Relaxed structures from a DFT study of these cases:
- an N vacancy with added 2 H near the interface of Al2O3 on GaN(0001)
- an N vacancy near the interface of Al2O3 on GaN(0001)

They can include metastable forms and reference structures, such as a clean host or a free molecule. Learned potentials proposed many of the starting structures, and made any amorphous part.

A periodic cell (Al52Ga75H6N74O79, charge -3), relaxed in HSE06:
286
Lattice="11.4785 0 0 -0.4415 11.47 0 -0.3313 -0.3754 23.6772" pbc="T T T"
N 2.538 3.996 0.049
N 7.865 5.482 0.039
N 8.75 2.455 0.124
N 10.963 4.776 0.107
N 6.974 8.553 0.09
N 0.822 10.082 0.052
N 6.55 0.168 0.206
N 0.344 1.681 0.179
N 4.755 6.265 0.157
N 1.691 7.057 0.245
N 3.92 9.357 0.162
N 9.144 10.88 0.185
N 10.047 7.818 0.301
Ga 5.172 1.475 0.669
Ga 2.168 2.188 0.683
Ga 7.36 3.731 0.682
Ga 4.315 4.466 0.735
Ga 6.569 6.76 0.742
Ga 2.564 10.62 0.742
Ga 8.32 0.711 0.819
Ga 10.489 3.007 0.769
Ga 1.234 5.233 0.782
Ga 9.585 5.992 0.797
Ga 3.488 7.571 0.806
Ga 0.345 8.349 0.831
Ga 8.686 9.091 0.843
Ga 5.689 9.817 0.791
Ga 10.949 11.323 0.755
N 5.194 1.445 2.653
N 2.12 2.204 2.653
N 10.511 2.976 2.715
N 7.4 3.732 2.672
N 4.313 4.491 2.692
N 1.235 5.263 2.722
N 9.62 6.014 2.744
N 6.545 6.793 2.703
N 3.448 7.567 2.736
N 5.664 9.858 2.729
N 2.55 10.627 2.696
N 10.954 11.373 2.706
N 8.3 0.692 2.751
N 0.361 8.331 2.756
N 8.732 9.096 2.774
Ga 3.438 0.941 3.338
Ga 0.36 1.694 3.349
Ga 5.643 3.222 3.335
Ga 4.778 6.274 3.341
Ga 6.521 0.186 3.354
Ga 8.733 2.486 3.365
Ga 2.554 3.981 3.358
Ga 10.952 4.755 3.391
Ga 7.848 5.505 3.362
Ga 1.682 7.046 3.387
Ga 10.065 7.807 3.387
Ga 6.97 8.572 3.392
Ga 3.884 9.364 3.354
Ga 0.799 10.112 3.393
Ga 9.187 10.882 3.388
N 6.526 0.196 5.298
N 3.425 0.949 5.287
N 0.35 1.698 5.301
N 8.741 2.484 5.315
N 5.644 3.239 5.287
N 2.544 3.996 5.304
N 10.948 4.762 5.331
N 7.856 5.525 5.306
N 4.78 6.29 5.278
N 1.68 7.051 5.313
N 10.074 7.814 5.33
N 6.98 8.595 5.327
N 3.881 9.379 5.285
N 0.788 10.105 5.33
N 9.191 10.886 5.327
Ga 5.187 1.461 5.943
Ga 4.312 4.518 5.941
Ga 3.454 7.579 5.928
Ga -0.08 -0.083 5.995
Ga 8.301 0.691 5.956
Ga 2.105 2.218 5.979
Ga 10.515 2.977 5.982
Ga 7.406 3.753 5.966
Ga 1.232 5.285 6.01
Ga 9.618 6.035 5.986
Ga 6.537 6.805 5.961
Ga 0.366 8.31 6.022
Ga 8.76 9.095 5.984
Ga 5.645 9.877 5.952
Ga 2.549 10.633 5.967
N 3.498 7.61 7.819
N -0.076 -0.09 7.936
N 8.307 0.692 7.896
N 5.166 1.478 7.878
N 2.089 2.219 7.926
N 10.511 2.967 7.928
N 7.398 3.764 7.913
N 4.299 4.542 7.876
N 1.21 5.287 7.937
N 9.604 6.037 7.925
N 6.564 6.833 7.894
N 8.777 9.104 7.923
N 5.657 9.909 7.883
N 2.533 10.637 7.898
N 0.372 8.292 7.952
Ga 6.518 0.235 8.52
Ga 8.731 2.478 8.545
Ga 5.605 3.265 8.524
Ga 4.775 6.346 8.511
Ga 6.99 8.636 8.529
Ga 3.875 9.37 8.53
Ga 3.408 0.935 8.572
Ga 0.338 1.679 8.621
Ga 2.53 4.026 8.571
Ga 10.92 4.774 8.605
Ga 7.849 5.554 8.599
Ga 10.093 7.801 8.629
Ga 0.79 10.06 8.626
Ga 9.198 10.889 8.589
Ga 1.794 7.072 8.791
N 6.497 0.323 10.444
N 4.823 6.375 10.423
N 3.901 9.453 10.448
N 3.364 0.937 10.518
N 8.692 2.477 10.475
N 5.562 3.293 10.453
N 2.502 4.039 10.51
N 10.789 4.721 10.546
N 6.982 8.72 10.462
N 9.2 10.91 10.538
N 0.307 1.64 10.61
N 7.787 5.559 10.571
N 10.001 7.779 10.575
N 0.767 9.986 10.554
Ga 5.629 10.011 10.996
Ga 5.111 1.529 11.122
Ga 2.085 2.252 11.135
Ga 10.436 2.941 11.13
Ga 7.337 3.742 11.062
Ga 4.276 4.644 11.072
Ga 1.132 5.465 11.117
Ga 6.505 6.934 11.118
Ga 3.402 7.618 11.097
Ga 8.765 9.136 11.145
Ga 8.266 0.704 11.17
Ga 2.497 10.569 11.189
Ga 9.528 6.032 11.302
Ga -0.495 11.246 11.27
Ga 0.402 7.96 11.353
H 2.01 8.202 11.88
H 2.732 6.089 12.02
H 8.277 0.653 12.711
O 5.426 10.28 12.832
O 7.27 3.343 12.886
O 4.762 4.744 12.927
O 0.774 4.812 12.887
O 6.664 7.523 12.89
O 4.185 7.694 12.943
O 4.832 1.763 12.97
O 1.85 2.311 13.014
O 9.01 9.064 13.016
O 10.325 2.861 13.111
O -0.251 10.771 13.116
O 2.55 10.862 13.077
O 9.02 6.174 13.244
O -0.062 7.843 13.404
Al 0.489 3.328 13.724
Al 5.563 3.251 13.743
Al 3.858 6.14 13.67
Al 5.416 8.713 13.679
Al 0.648 6.296 13.846
Al 8.188 7.707 13.759
Al 8.677 2.92 13.918
Al 4.163 11.166 13.874
Al 10.575 9.32 14.072
Al 1.155 11.105 14.329
Al 2.829 2.329 14.504
O 2.279 6.224 14.54
O 8.665 1.363 14.809
O 4.359 9.57 14.915
O 4.11 3.453 14.975
O -0.394 5.393 14.987
Al 9.301 5.783 15.046
O 5.561 0.543 15.088
O 6.813 8.512 15.053
O 3.099 0.7 15.208
O 0.453 0.776 15.229
O 6.628 2.97 15.25
O 8.868 4.079 15.198
O 1.362 3.107 15.302
O 0.689 9.617 15.262
O 9.433 10.279 15.286
Al 10.171 0.537 15.396
O 4.583 6.398 15.361
O 9.26 7.681 15.354
Al 7.058 1.19 15.639
O 7.388 5.944 15.873
Al 6.082 7.077 15.998
Al 7.965 9.575 16.02
Al 2.718 6.545 16.229
Al 7.397 4.195 16.339
Al 4.551 0.889 16.54
O 7.251 11.091 16.517
Al 4.142 9.271 16.589
Al 0.671 2.07 16.652
Al 4.296 3.998 16.659
Al -0.039 5.298 16.7
O 2.746 8.26 16.709
O 10.373 1.607 16.806
O 0.927 6.764 16.791
Al 0.979 8.723 16.774
O 9.759 5.869 17.078
O 6.212 1.45 17.291
O 3.857 2.394 17.299
Al 9.446 7.64 17.265
O 5.316 8.041 17.314
O 5.859 4.465 17.407
O 3.127 5.193 17.367
O 0.206 3.743 17.519
O 10.774 8.792 17.466
O 4.039 10.792 17.495
O 8.027 8.709 17.589
O 8.491 3.806 17.794
Al 9.487 2.424 18.04
Al 7.173 0.282 18.072
O 1.603 1.456 18.115
O 1.517 9.751 18.436
O 8.546 1.084 18.74
Al 9.055 5.306 18.764
Al 3.332 2.314 18.977
Al 5.045 7.634 19.025
Al 10.533 9.514 19.04
Al 1.685 -0.038 19.108
O 9.592 7.114 19.125
O 6.059 10.551 19.148
O -0.058 -0.266 19.199
Al 5.859 4.595 19.215
Al 2.875 5.336 19.301
Al 0.339 3.493 19.363
O 2.177 3.666 19.422
O 4.597 5.97 19.372
O 3.755 8.788 19.434
Al 7.41 9.327 19.403
Al 4.225 10.598 19.375
O 10.553 2.253 19.455
O 10.699 4.936 19.544
O 1.607 6.634 19.454
O 3.462 0.558 19.575
Al 1.936 8.433 19.644
O 8.946 10.147 19.578
Al 9.935 0.531 19.713
O 4.837 3.211 19.717
O 7.51 5.118 19.736
O 6.529 7.901 19.849
Al -0.254 6.681 19.869
O 0.1 8.514 20.095
O 1.19 11.133 21.112
O 0.541 3.585 21.313
O 3.03 5.156 21.299
O 4.032 10.605 21.313
O 9.378 0.662 21.427
O 6.753 2.072 21.371
O 7.321 9.631 21.416
O 3.41 2.249 21.548
O 5.788 4.76 21.542
O 2.056 8.616 21.466
Al 5.253 2.919 21.57
O 8.969 3.839 21.595
O 10.813 6.322 21.606
Al 3.187 0.424 21.666
Al 7.595 5.1 21.662
O 8.043 6.871 21.727
O 4.845 7.624 21.701
Al 2.25 3.634 21.818
Al 6.659 8.052 21.777
O 10.106 9.234 21.835
Al 0.504 9.567 21.796
Al 8.367 2.123 21.924
Al 10.62 4.509 21.887
Al 4.468 5.889 21.975
Al 3.689 8.981 21.982
Al 8.758 10.419 21.99
Al 9.632 7.519 22.156
H -0.023 1.303 22.839
H 6.248 -0.233 22.863
H 1.353 6.708 22.905
N 3.109 0.498 23.641
N 5.267 2.856 23.648

A periodic cell (Al52Ga75H6N74O79, charge +4, net moment 1 μB), relaxed in HSE06:
286
Lattice="11.4785 0 0 -0.4415 11.47 0 -0.3313 -0.3754 23.6772" pbc="T T T"
N 7.901 5.525 0.037
N 8.779 2.486 0.126
N 2.564 4.038 0.097
N 0.844 10.117 0.053
N 6.577 0.205 0.24
N 0.373 1.723 0.207
N 10.991 4.811 0.182
N 4.786 6.292 0.176
N 7.005 8.581 0.152
N 3.949 9.386 0.206
N 1.716 7.092 0.263
N 10.091 7.852 0.271
N 9.204 10.909 0.298
Ga 5.206 1.52 0.696
Ga 2.193 2.224 0.713
Ga 7.395 3.772 0.691
Ga 10.505 3.029 0.803
Ga 4.352 4.501 0.765
Ga 1.267 5.281 0.827
Ga 9.602 6.044 0.819
Ga 6.589 6.787 0.779
Ga 3.512 7.602 0.83
Ga 0.374 8.391 0.843
Ga 5.713 9.863 0.833
Ga 2.592 10.659 0.756
Ga 11.008 11.373 0.809
Ga 8.336 0.754 0.851
Ga 8.725 9.105 0.882
N 11.399 -0.034 2.748
N 5.194 1.506 2.674
N 2.116 2.264 2.678
N 10.501 3.031 2.743
N 7.398 3.791 2.683
N 4.311 4.549 2.721
N 6.532 6.843 2.737
N 2.549 10.683 2.715
N 8.291 0.748 2.775
N 1.231 5.325 2.761
N 9.607 6.077 2.761
N 3.44 7.618 2.767
N 0.353 8.389 2.777
N 8.726 9.143 2.804
N 5.657 9.912 2.766
Ga 3.436 1.002 3.334
Ga 5.641 3.279 3.335
Ga 6.511 0.245 3.359
Ga 0.356 1.76 3.356
Ga 8.718 2.54 3.365
Ga 2.551 4.038 3.355
Ga 10.937 4.816 3.378
Ga 7.837 5.561 3.366
Ga 4.764 6.331 3.357
Ga 1.672 7.109 3.39
Ga 10.053 7.864 3.386
Ga 6.958 8.627 3.399
Ga 3.876 9.419 3.358
Ga 0.797 10.177 3.39
Ga 9.175 10.941 3.383
N 6.484 0.263 5.312
N 3.395 1.03 5.298
N 0.317 1.787 5.319
N 8.695 2.55 5.325
N 5.606 3.311 5.3
N 2.509 4.077 5.319
N 10.906 4.844 5.338
N 7.816 5.601 5.328
N 4.727 6.369 5.324
N 10.022 7.89 5.343
N 6.931 8.667 5.349
N 3.84 9.441 5.318
N 0.75 10.197 5.34
N 9.14 10.96 5.337
N 1.629 7.132 5.353
Ga 11.339 0.009 5.947
Ga 8.246 0.762 5.945
Ga 5.159 1.532 5.927
Ga 2.076 2.299 5.946
Ga 10.459 3.059 5.935
Ga 7.364 3.82 5.937
Ga 4.277 4.58 5.92
Ga 1.184 5.343 5.947
Ga 6.494 6.882 5.94
Ga 3.404 7.659 5.91
Ga 0.295 8.419 5.939
Ga 5.604 9.958 5.939
Ga 2.517 10.723 5.929
Ga 9.574 6.112 5.959
Ga 8.702 9.176 5.954
N 11.307 0.031 7.909
N 8.213 0.77 7.915
N 5.122 1.554 7.886
N 2.044 2.347 7.925
N 10.429 3.09 7.897
N 7.333 3.843 7.9
N 4.234 4.612 7.889
N 9.543 6.133 7.937
N 6.461 6.922 7.906
N 3.354 7.689 7.897
N 0.265 8.439 7.927
N 8.688 9.185 7.921
N 5.569 9.987 7.903
N 2.481 10.751 7.887
N 1.14 5.388 7.965
Ga 4.684 6.401 8.442
Ga 1.592 7.186 8.396
Ga 3.364 1.058 8.514
Ga 0.267 1.816 8.505
Ga 8.664 2.557 8.494
Ga 5.56 3.33 8.487
Ga 2.483 4.129 8.542
Ga 7.764 5.627 8.511
Ga 6.902 8.729 8.5
Ga 3.801 9.486 8.489
Ga 0.719 10.238 8.499
Ga 9.102 10.974 8.544
Ga 6.436 0.303 8.551
Ga 10.839 4.853 8.555
Ga 9.988 7.909 8.559
N 8.646 2.571 10.441
N 5.518 3.358 10.44
N 4.619 6.44 10.389
N 0.715 10.238 10.444
N 6.36 0.352 10.537
N 3.308 1.085 10.487
N 0.247 1.865 10.462
N 7.694 5.646 10.496
N 6.867 8.773 10.461
N 3.746 9.487 10.452
N 9.071 10.958 10.519
N 2.447 4.23 10.582
N 10.805 4.875 10.575
O 1.561 7.248 10.604
N 9.995 7.883 10.559
Ga 2.002 2.374 11.041
Ga 7.299 3.817 11.007
Ga 6.367 6.976 10.957
Ga 3.41 7.731 11.023
Ga 11.286 0.065 11.139
Ga 8.174 0.791 11.133
Ga 10.369 3.047 11.1
Ga 4.28 4.677 11.053
Ga 1.058 5.427 11.138
Ga 8.63 9.181 11.123
Ga 5.516 10.03 11.106
Ga 2.443 10.771 11.082
Ga 5.022 1.633 11.157
Ga 9.429 6.113 11.17
Ga 0.151 8.617 11.217
H 8.178 0.806 12.682
O 7.245 3.388 12.832
O 6.255 7.329 12.769
O 1.829 2.517 12.893
O 4.743 4.819 12.868
H 11.003 5.869 12.876
O 0.475 6.098 12.909
O 3.57 7.466 12.95
O 5.11 9.985 12.913
O 4.569 2.059 13.017
O 8.776 8.62 12.984
O 2.421 10.748 12.975
O 10.284 2.832 13.064
O 9.103 5.968 13.072
O 0.062 9.237 13.062
H 2.846 7.878 13.44
Al 7.801 7.224 13.551
Al 5.606 3.371 13.668
Al 0.352 2.291 13.835
Al 8.609 2.783 13.84
Al 5.175 8.397 13.879
Al 0.915 10.662 13.935
Al 3.949 10.877 14.043
O 0.068 0.531 14.138
Al 10.158 8.84 14.078
Al 3.045 2.335 14.236
Al 3.946 5.722 14.176
O 8.637 1.222 14.752
Al 0.514 6.237 14.781
Al 9.242 5.459 14.947
O 2.33 6.131 14.863
O 6.703 8.711 14.87
O 3.216 0.717 15.02
O 3.998 3.868 14.966
O 10.975 4.805 15.036
O 3.989 9.315 14.985
O 6.391 2.782 15.139
O 7.683 6.343 15.084
O 5.015 6.768 15.081
O 10.491 7.405 15.071
O 9.38 10.071 15.132
O 5.552 0.247 15.166
Al 10.122 0.335 15.221
O 1.412 2.582 15.265
O 8.608 3.841 15.251
O 0.975 10.01 15.509
Al 7.025 1.034 15.552
Al 7.844 9.573 15.89
Al 6.505 7.305 16.041
Al 4.31 0.686 16.42
O 10.688 1.228 16.633
Al 7.4 3.45 16.613
O 7.268 11.024 16.574
Al 4.462 3.919 16.711
O 0.691 6.227 16.727
Al 2.422 6.389 16.656
Al 4.047 9.083 16.716
Al 0.881 1.91 16.787
Al -0.379 4.856 16.84
O 9.536 5.772 16.915
O 8.121 8.158 16.875
O 2.545 8.118 16.962
Al 1.089 9.26 17.015
Al 9.782 7.548 17.075
O 6.892 1.788 17.195
O 4.095 2.26 17.262
O 5.389 8.025 17.324
O 6.068 4.463 17.364
O 3.318 5.112 17.447
O 0.107 3.34 17.535
O -0.581 8.871 17.468
O 4.031 10.725 17.479
O 8.799 3.621 17.847
Al 9.922 2.271 17.977
Al 7.407 0.409 18.089
O 1.802 1.25 18.096
O 1.705 9.853 18.589
O 8.871 1.026 18.683
Al 9.091 5.271 18.693
O 9.796 7.169 18.942
Al 3.463 2.278 18.982
Al 5.173 7.675 19.066
O 10.881 4.966 19.172
Al 10.38 9.263 19.163
O 6.039 10.89 19.224
Al 1.691 -0.057 19.322
O 2.234 3.602 19.336
Al 5.958 4.647 19.262
Al 3.045 5.256 19.403
O 4.74 6.009 19.382
O 1.773 6.593 19.37
O 3.859 8.808 19.41
O 8.803 10.054 19.41
Al 4.219 10.646 19.416
O -0.47 10.954 19.351
O 10.852 2.079 19.527
Al 0.435 3.471 19.483
O 4.877 3.28 19.649
O 3.551 0.602 19.67
O 7.616 5.164 19.685
Al 2.054 8.398 19.677
Al 10.069 0.438 19.796
Al -0.11 6.631 19.784
O 6.583 8.143 19.918
Al 7.199 9.733 19.894
O 0.211 8.424 20.085
O 1.699 -0.28 21.188
O 6.806 2.121 21.327
O 0.607 3.724 21.318
O 3.134 5.129 21.287
O 9.405 0.631 21.449
O 4.085 10.603 21.353
O 5.872 4.787 21.495
O 10.779 6.254 21.478
O 2.125 8.63 21.478
O 3.488 2.308 21.574
Al 5.312 2.951 21.611
O 9.049 3.859 21.575
Al 3.28 0.467 21.728
Al 7.672 5.136 21.686
O 8.072 6.927 21.705
O 4.903 7.642 21.728
O 10.118 9.259 21.732
O 7.305 9.778 21.654
Al 0.569 9.591 21.806
Al 8.405 2.142 21.928
Al 2.316 3.66 21.906
Al 6.695 8.087 21.898
Al 10.658 4.519 22.021
Al 4.547 5.908 22.005
Al 3.741 8.998 22.043
Al 9.688 7.518 22.122
Al 8.838 10.465 22.169
H 6.274 -0.205 22.898
H 0.007 1.324 22.866
H 1.392 6.744 22.922
N 3.147 0.544 23.675
N 5.308 2.901 23.658

A periodic cell (Al52Ga75H4N74O79, charge -3), relaxed in r2SCAN:
284
Lattice="11.4785 0 0 -0.4415 11.47 0 -0.3313 -0.3754 23.6772" pbc="T T T"
N 2.518 3.995 0.045
N 7.848 5.483 0.014
N 0.786 10.073 0.025
N 8.725 2.44 0.098
N 10.94 4.772 0.107
N 6.95 8.542 0.14
N 6.524 0.156 0.219
N 0.322 1.671 0.169
N 4.739 6.252 0.156
N 1.671 7.048 0.237
N 3.893 9.35 0.173
N 10.028 7.823 0.294
N 9.141 10.88 0.281
Ga 5.144 1.471 0.662
Ga 2.145 2.182 0.682
Ga 7.34 3.726 0.671
Ga 4.3 4.452 0.738
Ga 2.533 10.613 0.743
Ga 10.463 2.991 0.759
Ga 1.214 5.225 0.788
Ga 9.56 5.99 0.799
Ga 6.544 6.736 0.773
Ga 3.467 7.558 0.815
Ga 0.331 8.344 0.833
Ga 5.653 9.812 0.83
Ga 10.958 11.322 0.799
Ga 8.281 0.717 0.854
Ga 8.667 9.074 0.893
N 5.168 1.427 2.649
N 2.094 2.178 2.648
N 10.479 2.946 2.703
N 7.375 3.715 2.663
N 4.293 4.474 2.692
N 1.207 5.24 2.726
N 9.584 6 2.741
N 6.51 6.771 2.727
N 3.42 7.544 2.744
N 2.524 10.6 2.702
N 10.936 11.351 2.736
N 8.266 0.67 2.776
N 0.335 8.311 2.761
N 8.702 9.072 2.81
N 5.63 9.833 2.762
Ga 3.414 0.915 3.338
Ga 5.62 3.199 3.335
Ga 2.537 3.95 3.341
Ga 6.484 0.165 3.375
Ga 0.337 1.677 3.353
Ga 8.702 2.466 3.37
Ga 10.911 4.726 3.368
Ga 7.815 5.483 3.374
Ga 4.742 6.254 3.366
Ga 1.655 7.023 3.387
Ga 10.041 7.783 3.398
Ga 6.937 8.547 3.424
Ga 3.85 9.333 3.385
Ga 0.78 10.089 3.41
Ga 9.161 10.863 3.408
N 6.493 0.15 5.325
N 3.405 0.904 5.297
N 0.326 1.661 5.308
N 8.706 2.443 5.322
N 5.62 3.206 5.296
N 2.534 3.943 5.287
N 10.89 4.714 5.308
N 7.813 5.499 5.326
N 4.729 6.268 5.317
N 1.639 7.005 5.323
N 10.044 7.78 5.345
N 3.844 9.318 5.334
N 6.947 8.557 5.367
N 0.766 10.068 5.353
N 9.165 10.848 5.352
Ga 5.163 1.428 5.949
Ga 4.29 4.483 5.942
Ga 1.189 5.206 5.921
Ga 8.269 0.652 5.965
Ga 2.083 2.171 5.966
Ga 10.479 2.928 5.969
Ga 7.381 3.717 5.969
Ga 9.58 6.001 5.977
Ga 6.488 6.77 5.991
Ga 3.39 7.53 5.987
Ga 0.332 8.274 6.01
Ga 8.73 9.058 6.002
Ga 5.607 9.835 5.981
Ga 2.528 10.597 5.984
Ga 10.932 11.352 5.999
N 1.147 5.131 7.829
N 8.278 0.637 7.914
N 5.152 1.444 7.897
N 2.072 2.159 7.926
N 10.473 2.892 7.924
N 7.383 3.725 7.925
N 4.283 4.511 7.892
N 9.565 6.005 7.928
N 6.479 6.794 7.946
N 3.344 7.535 7.938
N 5.603 9.848 7.93
N 2.518 10.599 7.931
N 0.343 8.252 7.958
N 8.752 9.052 7.957
N -0.533 11.33 7.953
Ga 6.492 0.186 8.531
Ga 8.702 2.422 8.549
Ga 5.598 3.231 8.524
Ga 2.528 3.951 8.517
Ga 10.854 4.694 8.54
Ga 3.401 0.906 8.575
Ga 0.323 1.632 8.621
Ga 7.803 5.522 8.592
Ga 4.689 6.311 8.576
Ga 10.078 7.756 8.643
Ga 6.961 8.592 8.55
Ga 3.822 9.313 8.576
Ga 0.779 10.029 8.619
Ga 9.178 10.847 8.593
Ga 1.59 6.872 8.657
N 6.5 0.285 10.464
N 3.385 0.965 10.532
N 8.712 2.445 10.489
N 5.592 3.28 10.466
N 2.549 4.012 10.479
N 10.798 4.705 10.505
N 4.632 6.409 10.524
N 6.999 8.665 10.492
N 3.867 9.425 10.512
N 9.212 10.867 10.546
N 0.325 1.616 10.628
N 7.76 5.561 10.568
N 10.175 7.745 10.606
N 0.813 10.021 10.575
Ga 1.159 5.398 10.777
Ga 5.644 9.97 11.015
Ga 5.143 1.516 11.132
Ga 10.46 2.923 11.124
Ga 7.373 3.727 11.064
Ga 4.311 4.595 11.076
Ga 6.428 6.898 11.124
Ga 8.826 9.074 11.123
Ga 8.278 0.662 11.181
Ga 2.088 2.259 11.159
Ga 2.53 10.653 11.196
Ga 9.539 6.021 11.27
Ga 3.268 7.746 11.341
Ga -0.508 11.242 11.3
Ga 0.635 8.18 11.372
H 8.304 0.609 12.717
O 1.012 5.083 12.679
O 5.397 10.233 12.841
O 7.314 3.317 12.888
O 4.819 4.74 12.944
O 6.597 7.421 12.911
O 4.867 1.741 12.985
O 1.877 2.508 13.011
O 4.109 7.621 13.047
O 9.036 8.979 12.978
O 10.411 3.003 13.085
O -0.264 10.709 13.128
O 2.545 10.869 13.088
O 9.043 6.109 13.166
O 0.143 7.858 13.274
Al 0.538 3.646 13.711
Al 8.173 7.639 13.71
Al 5.4 8.685 13.73
Al 5.616 3.225 13.755
Al 8.754 2.91 13.885
Al 4.167 6.097 13.917
Al 0.881 6.381 13.859
Al 4.173 11.194 13.888
Al 10.561 9.2 14.088
Al 1.143 11.073 14.322
Al 2.823 2.386 14.517
O 2.489 6.137 14.59
O 8.695 1.345 14.779
O -0.213 5.244 14.814
Al 9.42 5.73 14.928
O 6.887 8.605 14.927
O 4.348 9.584 14.937
O 4.154 3.486 14.992
O 5.611 0.539 15.096
O 9.571 7.627 15.128
O 3.138 0.741 15.185
O 0.487 0.757 15.226
O 8.973 4.044 15.176
O 0.711 9.569 15.244
O 6.68 2.995 15.252
O 1.369 3.154 15.306
O 9.436 10.261 15.267
Al 10.202 0.519 15.376
O 4.853 6.54 15.486
Al 7.092 1.219 15.653
O 7.534 5.973 15.728
Al 7.944 9.64 15.977
Al 6.422 7.284 16.187
Al 7.468 4.247 16.293
Al 2.775 6.564 16.296
Al 4.557 0.91 16.532
Al 0.67 2.049 16.629
Al 0.054 5.217 16.608
Al 4.157 9.296 16.618
O 7.265 11.104 16.603
Al 4.363 3.991 16.697
O 0.952 6.737 16.66
O 10.364 1.577 16.794
O 2.768 8.266 16.756
Al 1.003 8.78 16.808
O 9.88 5.843 16.947
Al 9.565 7.599 17.033
O 7.952 8.296 17.136
O 6.212 1.504 17.276
O 3.84 2.4 17.307
O 5.936 4.506 17.395
O 3.181 5.195 17.376
O 5.372 8.186 17.383
O 10.769 8.826 17.421
O 0.19 3.698 17.499
O 4.03 10.83 17.498
O 8.541 3.856 17.76
Al 9.532 2.463 18.028
Al 7.153 0.368 18.12
O 1.539 1.401 18.09
O 1.539 9.762 18.415
Al 9.088 5.362 18.703
O 8.527 1.179 18.761
Al 3.326 2.326 18.997
O 9.658 7.176 19.01
Al 1.574 -0.065 19.112
Al 5.059 7.707 19.061
Al 10.314 9.342 19.06
Al 5.891 4.641 19.216
O -0.606 11.05 19.222
Al 2.909 5.342 19.315
O 5.937 10.784 19.289
O 10.594 2.223 19.448
Al 0.342 3.501 19.361
O 2.167 3.679 19.377
O 4.632 6.026 19.358
O 1.622 6.643 19.405
O 8.718 10.12 19.352
Al 4.117 10.655 19.389
O 10.707 4.957 19.476
O 3.738 8.825 19.45
O 3.395 0.584 19.583
Al 1.925 8.446 19.639
Al 9.906 0.517 19.678
O 4.829 3.257 19.684
O 7.546 5.197 19.701
Al -0.233 6.675 19.844
O 6.499 8.076 19.936
Al 7.154 9.651 19.851
O 0.082 8.504 20.077
O 1.576 -0.32 21.089
O 6.739 2.073 21.315
O 0.533 3.625 21.291
O 3.036 5.161 21.27
O 3.972 10.618 21.327
O 9.348 0.631 21.398
O 3.389 2.272 21.514
O 5.797 4.781 21.494
O 2.025 8.623 21.459
Al 5.243 2.925 21.553
O 8.959 3.843 21.563
Al 7.6 5.128 21.648
O 10.773 6.322 21.571
O 7.259 9.743 21.62
Al 3.138 0.444 21.667
O 8.017 6.917 21.718
O 4.822 7.634 21.724
Al 2.235 3.65 21.831
O 10.023 9.263 21.751
Al 0.465 9.578 21.767
Al 8.345 2.125 21.899
Al 10.602 4.51 21.908
Al 6.625 8.061 21.891
Al 4.465 5.892 21.984
Al 3.651 8.991 22.001
Al 8.768 10.478 22.146
Al 9.615 7.53 22.155
H -0.035 1.27 22.825
H 6.229 -0.253 22.875
H 1.338 6.703 22.894
N 3.076 0.495 23.625
N 5.25 2.853 23.613
